Computed values

When orthorhombic MnFePtNi (No. 47) (+3% strain along [100], no Poisson relaxation) is calculated with PET-OMat-S (machine-learned potential), the ΔE vs. the undeformed cell is 7.346 meV atom⁻¹ and the tension-positive uniaxial stress is 5.969 GPa. Experiment gives SrS (Fm-3m) a smallest direct gap of 4.83 eV (NaCl structure, 2 K, at X). We ran revPBE on rocksalt SrS and found that its computed direct band gap is 3.139 eV. When hexagonal La2TiMoN4 (No. 187) is calculated with PET-MAD-S 1.6 (machine-learned potential), the K_0 is 188 GPa. We ran PBE on hexagonal Mn3Ir (No. 194) (uniaxial strain ∥ [1-100]: -0.75%) and found that its DOS near E_F (about ±0.2 eV) is 1.109 states/eV per atom, its ΔE vs. the undeformed cell is 0.775 meV atom⁻¹ and its tension-positive uniaxial stress is -2.909 GPa.